DFT-r2SCAN predicts that BaAg2Zn3 in P6/mmm has a shear modulus of 20 GPa and a Young's modulus of 53 GPa. DFT-r2SCAN gives ordered Hf0.75Zr0.25N in Pm-3m a shear modulus of 165 GPa and a Young's modulus of 413 GPa.